First-principles data

r2SCAN predicts that marcasite-type FeP2 in Pnnm (at 600 K) has a lattice contribution to the thermal conductivity along a within one grain of size 100 nm of 23 W/(m·K), a phonon thermal conductivity in the b direction inside one 100 nm grain of 25 W/(m·K) and a phonon thermal conductivity in the c direction inside one 100 nm grain of 29 W/(m·K).
r2SCAN predicts that Na3AuO2 in P42/mnm (at 300 K) has a lattice contribution to the thermal conductivity along a within one grain of size 100 nm of 2.0 W/(m·K), a phonon thermal conductivity in the b direction inside one 100 nm grain of 2.0 W/(m·K) and a phonon thermal conductivity in the c direction inside one 100 nm grain of 2.6 W/(m·K).
r2SCAN predicts that NaGaGe₂O₆ pyroxene (temperature: 600 K) has a lattice contribution to the thermal conductivity along a within one grain of size 100 nm of 1.6 W/(m·K), a phonon thermal conductivity in the b direction inside one 100 nm grain of 1.9 W/(m·K) and a phonon thermal conductivity in the c direction inside one 100 nm grain of 2.4 W/(m·K).
r2SCAN predicts that orthorhombic Sr₂ScAlO₅ in No. 46 (temperature: 600 K) has a lattice contribution to the thermal conductivity along a within one grain of size 100 nm of 1.5 W/(m·K), a phonon thermal conductivity in the b direction inside one 100 nm grain of 1.6 W/(m·K) and a phonon thermal conductivity in the c direction inside one 100 nm grain of 2.1 W/(m·K).
r2SCAN gives tetragonal Nb₂Co₂GaSb in No. 122 (temperature: 300 K) a lattice contribution to the thermal conductivity along a within one grain of size 100 nm of 12 W/(m·K), a phonon thermal conductivity in the b direction inside one 100 nm grain of 12 W/(m·K) and a phonon thermal conductivity in the c direction inside one 100 nm grain of 10 W/(m·K).
r2SCAN predicts that rhombohedral Tl₆TeO₁₂ in No. 148 (temperature: 600 K) has a lattice contribution to the thermal conductivity along a within one grain of size 100 nm of 1.4 W/(m·K), a phonon thermal conductivity in the b direction inside one 100 nm grain of 1.4 W/(m·K) and a phonon thermal conductivity in the c direction inside one 100 nm grain of 1.3 W/(m·K).
r2SCAN+rVV10 predicts that monoclinic ZnBeTe₂ in No. 8 (temperature: 300 K) has a lattice contribution to the thermal conductivity along a within one grain of size 100 nm of 6.0 W/(m·K), a phonon thermal conductivity in the b direction inside one 100 nm grain of 8.4 W/(m·K) and a phonon thermal conductivity in the c direction inside one 100 nm grain of 6.1 W/(m·K).
r2SCAN predicts that Sr2Mn3Sb2O2 in I4/mmm (at 600 K) (remark: metallic, and in good metals electrons carry most of the heat; the lattice part leaves out scattering by electrons, so may be too high) has a lattice contribution to the thermal conductivity along a within one grain of size 100 nm of 1.6 W/(m·K), a phonon thermal conductivity in the b direction inside one 100 nm grain of 1.6 W/(m·K) and a phonon thermal conductivity in the c direction inside one 100 nm grain of 0.72 W/(m·K).